| crystal | system | theory | remark | ¹¹B Fermi contact term A_iso [MHz] | b(¹¹B) (A∥ = a + 2b) [MHz] |
|---|---|---|---|---|---|
| c-BN | nitrogen–boron divacancy (V_N–V_B), charge +2, spin 1, about C3v symmetry, nucleus: B with 4 N at 1.56 to 1.57 Å, 2.9 Å from the atom with the most spin, mean of 3 alike | HSE06 | in a test radical the isotropic part was over 25% off the all-electron value | -1.01 | 0.38 |